DFT results

According to HSE06-D3//r2SCAN+rVV10, ZrCp(NMe2)3 adsorbed on Si(100)-(2×1), with one Cl on each dimer atom (coverage 0.85 per nm², intact) (remark: not checked against measurements; the gap nearly closes, so it's sensitive to the cell and method) has an adsorption energy (negative if bound) of -0.67 eV.

At the r2SCAN+rVV10 level, hexafluorobutadiene adsorbed on amorphous Al2O3 with 7.2 F per nm² (coverage 0.90 per nm², intact) (remark: not checked against measurements; one small patch, and a learned potential made the glass; the surface is metastable, as it has a lower form) shows an adsorption energy (negative if bound) of -0.96 eV.

According to optB88-vdW//rev-vdW-DF2, SiH3N(C(CH3)(NCH3))(CH3) adsorbed on Si-terminated MnP-type RhSi(011) (axes b < a < c) (remark: the same calculation in rev-vdW-DF2 missed its lab check; some starts fell apart, so it may be short-lived) has an adsorption energy (negative if bound) of -1.73 eV and a formation energy (against CH4(g), NH3(g), SiH4(g) and H2(g)) of 2.44 eV.

According to RPBE-D3//r2SCAN+rVV10, atomic H adsorbed on hydroxylated bixbyite In2O3(111), with 3.4 bridging OH per nm² (surface concentration 0.56E14 cm-2) (remark: not checked against measurements; a self-trapped state could be lower; the gap nearly closes, so it's sensitive to the cell and method) has an adsorption energy (negative if bound) of -2.95 eV and an adsorption energy (against half a free H2 molecule) of -0.66 eV.

At the r2SCAN+rVV10 level, H<sub>2</sub>S on a-SiO<sub>2</sub> with 4.1 F per nm² (associative (non-dissociative) adsorption at 0.69 nm⁻²) (remark: not checked against measurements; one small patch, and a learned potential made the glass; the surface is metastable, as it has a lower form) shows an adsorption energy (negative if bound) of -0.29 eV.

According to optB88-vdW//rev-vdW-DF2, SiH<sub>3</sub>CH<sub>2</sub>CHCH<sub>2</sub>/PtSi(011), Si-terminated, axes b < a < c (remark: the same calculation in rev-vdW-DF2 missed its lab check) has an adsorption energy (negative if bound) of -1.72 eV and a formation energy (against CH4(g), SiH4(g) and H2(g)) of 1.28 eV.

At the ωB97M-V//r2SCAN+rVV10 level, 3-hexyne adsorbed on 4H-SiC(0001), with one OH on each top Si atom (associative (non-dissociative) adsorption at 1.02 nm⁻²) (remark: not checked against measurements; an idealized termination) shows an adsorption energy (negative if bound) of -0.57 eV.

According to RPBE-D3//r2SCAN+rVV10, AlMe2(OiPr) adsorbed on hydroxylated monoclinic HfO2(-111), with 2.3 terminal OH and 2.3 bridging OH per nm² (associative (non-dissociative) adsorption at 0.76 nm⁻²) (remark: not checked against measurements; counts from the monomer, though the vapour can be largely dimers) has an adsorption energy (negative if bound) of -2.45 eV.

At the rev-vdW-DF2 level, H2O adsorbed on Mo(110) precovered with 8.0 O per nm² (1.12 nm² cell) (remark: this method missed its lab check on clean surfaces) shows an adsorption energy (negative if bound) of -0.79 eV and a change in adsorption energy from the clean surface (positive if weaker) of -0.10 eV.

According to optB88-vdW//rev-vdW-DF2, Ir(acac)3 adsorbed on Ir(111) precovered with 1.2 acac per nm² (1.61 nm² cell, acac: acetylacetonate) (remark: the same calculation in rev-vdW-DF2 missed its lab check on clean surfaces) has an adsorption energy (negative if bound) of -1.82 eV and a change in adsorption energy from the clean surface (positive if weaker) of 0.40 eV.

According to r2SCAN+rVV10, EtCOOH adsorbed on hydroxylated anatase TiO2(001), with 4.7 terminal OH per nm² (associative (non-dissociative) adsorption at 0.78 nm⁻²) (remark: not checked against measurements; the real surface's reconstruction is left out) has an adsorption energy (negative if bound) of -0.94 eV.

At the RPBE//rev-vdW-DF2 level, CH<sub>3</sub>CHCH<sub>2</sub> adsorbed on the Rh (211) facet (remark: the same calculation in rev-vdW-DF2 missed its lab check) shows an adsorption energy (negative if bound) of -0.77 eV and a formation energy (against CH4(g) and H2(g)) of 2.27 eV.

At the HSE06-D3//r2SCAN+rVV10 level, MgCp2 adsorbed on a free monolayer of MoS2 (associative (non-dissociative) adsorption at 0.72 nm⁻²) (remark: not checked against measurements) shows an adsorption energy (negative if bound) of -0.67 eV.

At the RPBE//rev-vdW-DF2 level, the Si-terminated MoSi<sub>2</sub>(10-11) slab (hexagonal bulk structure) with C<sub>2</sub>H<sub>4</sub> adsorbed (remark: the same calculation in rev-vdW-DF2 missed its lab check) shows an adsorption energy (negative if bound) of -0.89 eV and a formation energy (against CH4(g) and H2(g)) of 1.53 eV.

According to optB88-vdW//rev-vdW-DF2, AlCpCl2 adsorbed on Al/Co-terminated CoAl(110) (remark: the same calculation in rev-vdW-DF2 missed its lab check) has an adsorption energy (negative if bound) of -3.00 eV and a formation energy (against Al(s), CH4(g), HCl(g) and H2(g)) of 0.42 eV.

At the optB88-vdW//rev-vdW-DF2 level, NH3 adsorbed on Co(0001) (remark: the same calculation in rev-vdW-DF2 missed its lab check) shows an adsorption energy (negative if bound) of -0.90 eV.

At the rev-vdW-DF2//r2SCAN+rVV10 level, acetic acid adsorbed on Si0.5Ge0.5(100)-(2×1), with one H on each dimer atom (associative (non-dissociative) adsorption at 0.82 nm⁻²) (remark: not checked against measurements; one random arrangement of the alloy; at best metastable, as a reacted form is lower in r2SCAN+rVV10) shows an adsorption energy (negative if bound) of -0.32 eV.

According to r2SCAN+rVV10, OH adsorbed on a free sheet of graphene (coverage 0.77 per nm², intact) (remark: not checked against measurements) has an adsorption energy (negative if bound) of -0.58 eV.

According to vdW-DF2, atomic H adsorbed on bare tetragonal W2N(001), of the β-Mo2N type (surface concentration 0.68E14 cm-2) (remark: the same calculation in r2SCAN+rVV10 missed its lab check; the surface is metastable, as it has a lower form) has an adsorption energy (negative if bound) of -3.06 eV and an adsorption energy (against half a free H2 molecule) of -0.62 eV.

At the RPBE//rev-vdW-DF2 level, SiF<sub>3</sub>I on CsCl-type RuSi(110) terminated by both Ru and Si (remark: the same calculation in rev-vdW-DF2 missed its lab check) shows an adsorption energy (negative if bound) of 0.22 eV and a formation energy (against HF(g), SiH4(g), HI(g) and H2(g)) of -3.76 eV.

According to HSE06-D3//r2SCAN+rVV10, AlMe2Cl adsorbed on amorphous Si2N2O with 1.7 NH2, 3.4 OH and 3.4 NH per nm² (coverage 0.85 per nm², intact) (remark: not checked against measurements; one small patch, and a learned potential made the glass; counts from the monomer, though the vapour can be largely dimers; the surface is metastable, as it has a lower form) has an adsorption energy (negative if bound) of -1.70 eV.

According to vdW-DF2, atomic H adsorbed on bare cubic TaN(100), distorted (surface concentration 0.65E14 cm-2) (remark: the same calculation in r2SCAN+rVV10 missed its lab check; distant slab atoms move, so it may depend on the cell's size; the thin slab distorts; the surface is metastable, as it has a lower form) has an adsorption energy (negative if bound) of -2.95 eV and an adsorption energy (against half a free H2 molecule) of -0.50 eV.

According to RPBE//rev-vdW-DF2, CO<sub>2</sub> adsorbed on the Si-terminated Mo<sub>3</sub>Si(110) surface (remark: the same calculation in rev-vdW-DF2 missed its lab check) has an adsorption energy (negative if bound) of 0.41 eV and a formation energy (against H2O(g), CH4(g) and H2(g)) of 2.43 eV.

At the vdW-DF2 level, AlH3(NMe3) adsorbed on bare Ru(0001) (associative (non-dissociative) adsorption at 0.99 nm⁻²) (remark: the same calculation in r2SCAN+rVV10 missed its lab check) shows an adsorption energy (negative if bound) of -2.80 eV.